First-principles data

## initially clean buckled-dimer Si(100)-p(2×2) with 10.2 Cl atoms added per nm², one impact of a neutral 35 eV Ar atom, normal incidence, aimed at a point 0.1 Å from the middle of the widest gap between the top atoms, trajectory passing 0.29 Å from Cl 1.1 Å below the top and 0.60 Å from Si 3.0 Å below the top, slab at 0 K, depth measured down from the host's highest atom, negative above it
r²SCAN molecular dynamics results
remark: one trajectory, not a mean
nearest-neighbor distance of the projectile at t = 1 fs: 3.66 Å
nearest-neighbor distance of the projectile at t = 6 fs: 3.01 Å
nearest-neighbor distance of the projectile at t = 11 fs: 2.37 Å
nearest-neighbor distance of the projectile at t = 16.3 fs: 1.77 Å
nearest-neighbor distance of the projectile at t = 21.5 fs: 1.48 Å
nearest-neighbor distance of the projectile at t = 24.8 fs: 1.59 Å